Computed values

Task: estimate the GGA-PBEsol result for Mg3Hg2O5 (Immm) (remark: without LO-TO splitting).
Answer: maximum zone-center phonon frequency (no LO-TO splitting) 583 cm⁻¹

Task: estimate the HSEsol result for the barium gold copper arsenide Ba2AuCuAs2 (Amm2).
Answer: electronic density of states near the Fermi level (within about 0.4 eV) 0.077 states/eV per atom

Task: estimate the PET-OMAD-S (machine-learned potential) result for Ca2Pt3Cu intermetallic (R-3m).
Answer: atomic volume 17.7 Å³ per atom

Q: What does GGA-PBEsol give for the zirconium nickel silicide Zr2NiSi2 (P4/mbm)?
A: The bulk elastic modulus is 162 GPa.

Task: estimate the r²SCAN result for the tantalum titanium germanide TaTiGe (I4/mmm).
Answer: wavenumber of the lowest-lying optical phonon at the Brillouin zone centre (negative if imaginary) 81.91 cm⁻¹

Q: What does LDA give for Y6Ge3Se2S (C2/m)?
A: The electronic density of states near the Fermi level (within about 0.4 eV) is 0.278 states/eV per atom.

Q: What does PET-OMAD-S (machine-learned potential) give for VRu2Zn intermetallic (P4/mmm)?
A: The wavenumber of the lowest-lying optical phonon at the Brillouin zone centre (negative if imaginary) is 138.3 cm⁻¹.

Q: What does r²SCAN give for the lanthanum vanadium oxide LaVO4 (I4_1/a) (started as C2/c)?
A: The mass per unit volume is 5.221 g/cm^3, the ⟨dNN⟩ is 1.855 Å, the lattice constant a is 5.203 Å, the length of lattice vector c is 11.93 Å and the shortest V nearest-neighbor distance is 1.723 Å.

Q: What does PET-OMat-S (machine-learned potential) give for In2Ga2AsBi3 (Pmm2)?
A: The shear modulus (VRH average) is 17.54 GPa, the Young's modulus E in the Hill approximation is 45.09 GPa, the polycrystalline Poisson's ratio ν (Hill average) is 0.285, the aggregate compressional wave velocity VP is 2.998 km/s, the speed of sound (shear waves, polycrystal) is 1.644 km/s and the elastic-constant Debye temperature TD is 168.0 K.

Q: What does PET-MAD-S 1.6 (machine-learned potential) give for In6AlAs6P (R3m)?
A: The formation energy per atom is -0.40 eV atom⁻¹.

Task: estimate the GGA-PBEsol result for MgPt2In intermetallic (Cmcm).
Answer: wavenumber of the lowest-lying optical phonon at the Brillouin zone centre (negative if imaginary) 49.82 cm⁻¹, electron-phonon coupling strength λ 0.225 and conduction-electron mean free path at 300 K 24.07 nm

Q: What does r²SCAN give for η-AuSn4 (Ccce) (-0.8% uniaxial strain along [100])?
A: The electronic density of states near the Fermi level (within about 0.2 eV) is 0.399 states/eV per atom, the total energy per atom referenced to zero strain is 0.306 meV/atom and the σ_uniaxial (tensile > 0) is -0.607 GPa.